First-principles data

HSE06 on r2SCAN+rVV10 geometries predicts that SnS-structured SnS in the monolayer limit (-2% uniaxial armchair strain, no in-plane Poisson relaxation, optimization started from the polar phase) (remark: not checked against measurements) has a computed energy gap of 2.19 eV. HSE06 on r2SCAN+rVV10 geometries predicts that Pca2₁ Hf0.25Zr0.75O2 with an uncompensated oxygen-vacancy concentration of 3.12% of the O sublattice (zero pressure, single Zr24Hf8O62 SQS realization, uniform (no nucleation or domain walls) switching via Pbcm with through-plane O displacement past the cations) has a computed energy gap (at the transition state) of 2.58 eV. PBEsol gives Hf0.5Zr0.5O2 (Pbcn, SG 60) with titanium at 9.38% of cation sites (zero stress, one Zr15Hf14Ti3O64 special quasirandom structure (SQS)) (remark: not checked against measurements) a computed energy gap (counting any defect levels) of 3.56 eV. LDA predicts that rutile TiO2 with 1 Ti replaced by Al and 1 interstitial hydrogen in a supercell of 8 formula units (most stable configuration found, (101)-oriented film pseudomorphic on RuO2, P1 symmetry) (remark: not checked against measurements; for one orientation of the dopants) has a computed energy gap of 2.26 eV. HSE06 on r2SCAN+rVV10 geometries gives tetragonal P42/nmc ZrO2 with Al and Ta substituting 6.25% and 6.25% of the cations, respectively (in-plane lattice fixed to the polar phase's (001) plane at -2% biaxial strain, most stable orientation of this phase, one Zr28Al2Ta2O64 special quasirandom structure) (remark: not checked against measurements; the tetragonal cell is distorted, and is tetragonal only on average) a computed energy gap (counting any defect levels) of 5.34 eV. HSE06 on r2SCAN+rVV10 geometries gives polar orthorhombic (Pca21) Hf0.5Zr0.5O2 with La on 6.25% of the cation sites and compensating vacancies on 1.56% of the O sites (clamped to the polar phase's (111) plane at +1% biaxial strain, in its own lowest orientation, one quasi-random Hf15Zr15La2O63 cell) (remark: not checked against measurements) a computed energy gap (counting any defect levels) of 5.01 eV. LDA gives Gd:Hf0.5Zr0.5O2 in the antipolar Pbca phase, 6.25 cation% Gd, with compensating V_O on 1.56% of O sites (in-plane lattice fixed to the polar phase's (001) plane at +3% biaxial strain, most stable orientation of this phase, one Hf15Zr15Gd2O63 special quasirandom structure) (remark: not checked against measurements; 4f levels left out) a computed energy gap (counting any defect levels) of 3.45 eV. HSE06 on r2SCAN+rVV10 geometries predicts that polar orthorhombic ZrO2 (space group 29) with cation-site Cr at 6.25% and compensating O vacancies on 1.56% of the O sublattice (stress-free, single Zr30Cr2O63 special quasirandom structure, lowest-barrier path found without constraints for polarization reversal in 32 formula units) (remark: the saddle is unconfirmed) has a computed energy gap (at the transition state) of 3.62 eV. HSE06 on r2SCAN+rVV10 geometries predicts that wurtzite ZnO with Mg on 16.7% of the cation sites ((0001) film at +3% biaxial strain, one quasi-random Zn40Mg8O48 cell) (remark: this method missed its lab check) has a computed energy gap (counting any defect levels) of 2.96 eV. HSE06 on r2SCAN+rVV10 geometries gives wurtzite AlN with In on 8.33% of the cation sites ((0001) film at 0% biaxial strain, one quasi-random Al44In4N48 cell, uniform polarization reversal through the layered hexagonal structure) a computed energy gap (at the transition state) of 4.23 eV. r2SCAN predicts that HfO2:Lu (6.25 cat%) in the monoclinic P21/c phase with compensating V_O on 1.56% of sites (in-plane lattice fixed to the polar phase's (001) plane at 0% biaxial strain, most stable orientation of this phase, one Hf30Lu2O63 special quasirandom structure) (remark: not checked against measurements) has a computed energy gap (counting any defect levels) of 4.14 eV. HSE06 on r2SCAN+rVV10 geometries predicts that GaN:Sc (41.7 cat%), layered hexagonal structure with the layers fixed flat (on a wurtzite-phase (0001) template at -3% epitaxial strain, single quasirandom Ga28Sc20N48 supercell) (remark: this method missed its lab check) has a computed energy gap (counting any defect levels) of 3.42 eV.